Experiment gives CuI (F-43m) a band gap of 3.1 eV (zincblende). Within G0W0@PBE, marshite (CuI) (using the r2SCAN-rVV10 relaxed structure) is found to have a calculated band gap of 2.81 eV.
Within r2SCAN, Ti2PtCuGa2 (P-6m2) is found to have a field gradient Vzz (Pt) of 23.0 ×10²¹ V/m² and a field gradient's asymmetry (Pt) of 0.00.
Within r2SCAN+rVV10, CdSnSbP (#9) is found to have a rms displacement at 298 K (Sb, a) of 0.110 Å, a rms displacement at 298 K (Sb, b) of 0.109 Å, a rms displacement at 298 K (Sb, c) of 0.121 Å, a rms displacement at 298 K (P, a) of 0.109 Å, a rms displacement at 298 K (P, b) of 0.109 Å and a rms displacement at 298 K (P, c) of 0.104 Å.
Within r2SCAN+rVV10 with HSE06 band edges, P6$_{3}$/m Ba$_{4}$Ta$_{2}$O$_{9}$(0001) on a R3m Sb$_{2}$TeSe$_{2}$(0001) substrate (remark: this method missed its lab check) is found to have a valence offset (film less substrate) of -0.05 eV.
Within r2SCAN+rVV10 shifted to the HSE06 gap, K$_{2}$Ce$_{2}$HfS$_{6}$ (#12) is found to have a refractive index at 589 nm (perpendicular to the ab plane) of 2.00, a refractive index at 589 nm (along a) of 2.18 and a refractive index at 589 nm (along b) of 2.18.
Hf$_{2}$AuP (#166) was studied in r2SCAN, where its quadrupole coupling size (Au) equals 477 MHz and its highest NQR line (Au) equals 239 MHz.
FeCo$_{2}$Ni$_{3}$ (#11) was studied in r2SCAN + spin-orbit coupling, where its magnetic anisotropy field equals 1.7 T.
Within r2SCAN, NaV$_{2}$Se$_{3}$S (#6) is found to have a spin polarisation at Fermi level of 95 %.
Measurements on CdSb (Pbca) find a formation enthalpy of -0.0746 eV/atom (298 K). CdSb (#61) was studied in optB86b-vdW, where its formation energy equals -0.02 eV per atom.
Hydrogen in an interstitial position in NaVO$_{2}$F$_{2}$ (#4) (in the growth limit that most favours this defect) was studied in r2SCAN with HSE06 band edges (remark: further charges may be stable), where its formation energy with Fermi level at valence band top (charge 0) equals 0.02 eV.
Within r2SCAN with HSE06 band edges, Pb on Bi's site in Bi3InO6 (R-3) (in the growth that favours it most) is found to have a formation energy with Fermi level in mid gap of 0.03 eV.
Valence-band holes in Ba$_{2}$Mg$_{3}$F$_{10}$ (#12) was studied in r2SCAN + spin-orbit coupling (remark: The holes are so heavy that they may hop rather than move in bands, which the calculation assumes), where its highest power factor over relaxation time (600 K) equals 3.2 ×10¹⁰ W/(m K² s) and its highest power factor over relaxation time (900 K) equals 3.6 ×10¹⁰ W/(m K² s).
Within r2SCAN, CsCaP$_{3}$O$_{9}$ (#62) (at T = 300 K) is found to have a four phonon percent of heat carrying phonons scattering of 7 and a tunnelling percent of conductivity of 34.
Within HSE06 + spin-orbit coupling, valence-band holes in Sn$_{4}$GeTe$_{4}$Se (#160) is found to have a highest power factor over relaxation time (300 K) of 15 ×10¹⁰ W/(m K² s), a highest power factor over relaxation time (600 K) of 45 ×10¹⁰ W/(m K² s) and a highest power factor over relaxation time (900 K) of 78 ×10¹⁰ W/(m K² s).
Within r2SCAN+rVV10 and r2SCAN, C6H12FeN8O8 (P-1) is found to have a hole polaron mass of 9.7 m_e.
γ-MnP$_{4}$ was studied in HSE06 + spin-orbit coupling, where its undoped Seebeck coefficient (best conducting, 900 K) equals -78 μV/K.
Antisite calcium on the magnesium sublattice in CaMgSi$_{2}$O$_{6}$ (#15) (in the growth limit that most favours this defect) was studied in r2SCAN with HSE06 band edges, where its formation energy with Fermi level at valence band top (charge +1) equals -1.18 eV and its formation energy with Fermi level at valence band top (charge 0) equals 0.03 eV.
Within r2SCAN, K$_{2}$SnO$_{2}$ (#19) is found to have an electron polaron mass of 5.3 m_e.
CoPt$_{5}$ (#65) was studied in r2SCAN, where its interband ε2 (0.5 eV) equals 123, its interband ε2 (0.75 eV) equals 82, its interband ε2 (1 eV) equals 68, its interband ε2 (1.25 eV) equals 51, its interband ε2 (1.5 eV) equals 39 and its interband ε2 (2 eV) equals 26.
Nd$_{3}$NiAlS$_{7}$ (#173) was studied in r2SCAN, where its Curie Weiss temperature without 4f moments equals -93 K.
Within r2SCAN, TaPt$_{2}$Zn$_{2}$ (#65) is found to have a daylight through a 10 nm film of 32 %.
Within r2SCAN with HSE06 band edges, Ba on Ca's site in BaCa(CO3)2 (P321) (in the growth that favours it most) (remark: further charges may be stable) is found to have a formation energy with Fermi level at valence band top (charge 0) of 0.43 eV.
LiTlUSe$_{3}$ (#63) was studied in r2SCAN+rVV10 shifted to the HSE06 gap, where its onset of direct absorption at 10 per μm equals 3.30 eV.
Ca3PuN4 (C2/m) was studied in r2SCAN shifted to the HSE06 gap, where its refractive index at long wavelengths equals 2.65, its electronic permittivity equals 7.04, its refractive index at 589 nm equals 2.93, its birefringence at long wavelengths equals 0.096, its birefringence at 589 nm equals 0.462 and its onset of direct absorption at 1 per μm equals 1.86 eV.